Calculated properties

crystal & symmetry & method & remark & result \\
\hline
Rb$_{3}$CuI$_{2}$ & Immm, No. 71 & HLE17 & - & orientationally averaged effective hole mass (harmonic average) 2.424 m_0 \\
Sr$_{3}$Se$_{2}$Te & P$\bar{3}$m1, No. 164 & WC & - & orientationally averaged effective hole mass (harmonic average) 0.435 m_0 \\
Li$_{2}$SiF$_{6}$ & P$\bar{3}$1m, No. 162 & TM & doubtful & orientationally averaged effective hole mass (harmonic average) 6.132 m_0 \\
MgAu$_{2}$S$_{4}$ & I4$_{1}$/a, No. 88 & r2SCAN+D3(BJ) & - & orientationally averaged effective hole mass (harmonic average) 1.066 m_0 \\
ScIn$_{2}$AlN$_{4}$ & P2/m, No. 10 & LDA & - & orientationally averaged effective hole mass (harmonic average) 0.446 m_0 \\
CsKNaAs & P-3m1 & LDA & doubtful & orientationally averaged effective hole mass (harmonic average) 1.015 m_0 \\
GaNbO$_{4}$ & F$\bar{4}$3m, No. 216 & WC & doubtful & orientationally averaged effective hole mass (harmonic average) 3.528 m_0 \\
SrMg2H6 & P4/mmm & MS2 & - & orientationally averaged effective hole mass (harmonic average) 0.664 m_0 \\
SrSnTe$_{2}$ & Cm, No. 8 & r2SCAN & - & orientationally averaged effective hole mass (harmonic average) 0.192 m_0 \\
Li3VS2Se2 & Cmm2 & vdW-DF2 & doubtful & orientationally averaged effective hole mass (harmonic average) 1.626 m_0 \\
Zn$_{2}$HfTiO$_{6}$ & R3, No. 146 & r2SCAN & - & orientationally averaged effective hole mass (harmonic average) 2.271 m_0 \\
SrV$_{2}$PdO$_{8}$ & P$\bar{3}$, No. 147 & PBEsol & - & orientationally averaged effective hole mass (harmonic average) 3.208 m_0; shear modulus (VRH average) 29.17 GPa; Young's modulus E in the Hill approximation 70.23 GPa; c$_{11}$ 63.83 GPa; c$_{12}$ 7.87 GPa \\
KTlPb2Br6 & R3 & r2SCAN & - & orientationally averaged effective hole mass (harmonic average) 0.430 m_0 \\
InSiS$_{3}$ & P$\bar{3}$1m, No. 162 & r2SCAN+D3(BJ) & - & orientationally averaged effective hole mass (harmonic average) 1.656 m_0; highest phonon frequency at q = 0 for the cell used in the calculation 591.5 1/cm \\
Na$_{2}$HfZr$_{3}$N$_{6}$ & Cm, No. 8 & optB88-vdW & doubtful & orientationally averaged effective hole mass (harmonic average) 0.486 m_0 \\
Bi$_{3}$AsS$_{3}$Te$_{3}$ & Pm, No. 6 & r2SCAN+D3(BJ) & - & orientationally averaged effective hole mass (harmonic average) 0.241 m_0 \\
MgCd$_{2}$Zn$_{3}$Se$_{6}$ & P3m1, No. 156 & r2SCAN & - & orientationally averaged effective hole mass (harmonic average) 0.403 m_0 \\
Cd$_{2}$HgS$_{2}$Se & P1, No. 1 & HSE06+D3(BJ) & - & orientationally averaged effective hole mass (harmonic average) 0.758 m_0 \\
Y2TeSeH2 & P-6m2 & TASK & - & orientationally averaged effective hole mass (harmonic average) 0.265 m_0 \\
Au$_{2}$Bi$_{2}$O$_{2}$SSe & P4mm, No. 99 & r2SCAN & - & orientationally averaged effective hole mass (harmonic average) 0.351 m_0 \\
RbCsZnO$_{2}$ & I4mm, No. 107 & LDA & - & orientationally averaged effective hole mass (harmonic average) 1.658 m_0 \\
SrAl$_{2}$TiO$_{6}$ & R$\bar{3}$, No. 148 & mTASK & doubtful & orientationally averaged effective hole mass (harmonic average) 1.040 m_0 \\
Sn$_{4}$S$_{7}$O & P1, No. 1 & PBEsol & - & orientationally averaged effective hole mass (harmonic average) 0.816 m_0; shear modulus (VRH average) 8.65 GPa; Young's modulus E in the Hill approximation 21.19 GPa; isotropic Poisson ratio (VRH) 0.224; longitudinal sound velocity v$_{l}$ (polycrystalline) 2.541 km/s \\
ZnAt$_{2}$ & P4$_{2}$/nmc, No. 137 & r2SCAN+D4+SOC & - & orientationally averaged effective hole mass (harmonic average) 0.216 m_0 \\
AgAuAl$_{2}$Se$_{4}$ & I$\bar{4}$, No. 82 & HISS+SOC & - & orientationally averaged effective hole mass (harmonic average) 0.470 m_0 \\
FrKBr$_{2}$ & R$\bar{3}$m, No. 166 & PBEsol & - & orientationally averaged effective hole mass (harmonic average) 1.240 m_0; shear modulus (VRH average) 6.37 GPa; Young's modulus E in the Hill approximation 16.48 GPa; c$_{11}$ 20.49 GPa; c$_{12}$ 7.53 GPa \\
BaSrB$_{2}$Se$_{5}$ & P1, No. 1 & r2SCAN+D4 & - & orientationally averaged effective hole mass (harmonic average) 0.863 m_0 \\
Fr2CuAgSO3 & Cm & PBEsol & doubtful & orientationally averaged effective hole mass (harmonic average) 2.062 m_0 \\
KGaSe$_{2}$ & C2/c, No. 15 & TASK & - & orientationally averaged effective hole mass (harmonic average) 1.525 m_0 \\
Cu$_{2}$CdSnSeS$_{3}$ & Cm, No. 8 & HSE06 & - & orientationally averaged effective hole mass (harmonic average) 0.328 m_0; mixing energy relative to Cu$_{2}$CdSnSe$_{4}$ and Cu$_{2}$CdSnS$_{4}$ in the I$\bar{4}$2m structure 3.233 meV per atom \\
Cs$_{2}$NaLi$_{3}$F$_{6}$ & C2, No. 5 & PBEsol & doubtful & orientationally averaged effective hole mass (harmonic average) 1.720 m_0 \\
Cs$_{2}$AcLaS$_{3}$O & Pm, No. 6 & SCAN+rVV10 & doubtful & orientationally averaged effective hole mass (harmonic average) 1.109 m_0 \\